DFT results

| formula | method | remark | log10 of the rate constant for desorption in s⁻¹ at 200 °C | log10 of the rate constant for desorption in s⁻¹ at 300 °C | log10 of the rate constant for desorption in s⁻¹ at 400 °C |
|---|---|---|---|---|---|
| CH₃NCCH₂ on Ru(10-11) | detailed balance with unit sticking on RPBE//rev-vdW-DF2 | the same calculation in rev-vdW-DF2 missed its lab check on binding energies | -3.1 | 0.7 | 3.4 |
| C₂H₂ on the Mo/Si-terminated (110) surface of tetragonal MoSi₂ | detailed balance with unit sticking on optB88-vdW//rev-vdW-DF2 | the same calculation in rev-vdW-DF2 missed its lab check on binding energies | -14.1 | -8.6 | -4.8 |